Calculations on KBr in #225 (using the RbBr cell parameters) with GW (G0W0@PBE) yield a theoretical E_g (direct) of 6.898 eV. As measured, unstrained KBr (Fm-3m) has a band gap of 7.4 eV.
Calculations on a freestanding sheet of MoSeTe (uniaxial strain of -0.75% in the sheet plane, transverse to the shortest primitive vector) with revPBE (remark: doubtful) yield an IP of 5.40 eV.
Calculations on HgTlAlTe4 in #82 with DFT (PBEsol) yield a cell volume per atom of 33.1 A^3/atom.
Calculations on TiSSe in #10 with r2SCAN+D3(BJ) yield a cell volume per atom of 20.5 A^3/atom.
Calculations on a sheet of GeSnS2Se2 (-1.2% biaxial strain in its plane) with DFT (PBEsol) yield a mean nearest-neighbour distance of 2.497 Å, a vertical height h between the lowest and highest atoms of 3.219 Å, a minimum first-shell coordination distance d_min of Ge of 2.457 Å and a longest Ge–X distance (X = first-shell neighbor) of 2.534 Å.
With hybrid DFT (HSE06), we obtain for Pb2HfTiO6 in #99 a theoretical E_g (direct) of 3.464 eV.
With DFT (PBE), we obtain for Cu2Co3Ni3 in R-3m (at 10 GPa) a cell volume per atom of 10.7 A^3/atom.
With AM05, we obtain for Ba2ZrRuO6 in #123 (remark: not the ground state) a net magnetic moment μ of 0.03 μ_B/atom.